{"compound": "cyclo[C(C(C)(CH3))CHCHC(CH)CHCH]_ad → cyclo[C(C(C)(CH3))CHCHC(C)CHCH]_ad + H_ad on the (10-11) surface of Ru", "method": "optB88-vdW//rev-vdW-DF2", "remark": "not checked against measurements", "reaction energy with each species adsorbed separately [eV]": -0.09}
{"compound": "surface reaction MoO(CH3)F3_ads → MoOF3_ads + CH3_ads over Mo(110)", "method": "optB88-vdW//rev-vdW-DF2", "remark": "this method puts whole depositions too far uphill", "reaction energy with each species adsorbed separately [eV]": -0.66}